First-principles data

At the DD-PBE0 on HSE06 geometries level, S on O's site next to Si on Hf's site in monoclinic HfO2 (space group P21/c) (charge +1, spin 1/2, on the O site with 4 Hf at a mean 2.20 Å, about C1 symmetry) (remark: this charge is never the stable one) shows a spin population summed over all Hf atoms of 0.04 electrons, a spin population summed over all O atoms of 0.48 electrons, a spin population summed over all S atoms of 0.48 electrons and a spin population summed over all Si atoms of -0.01 electrons.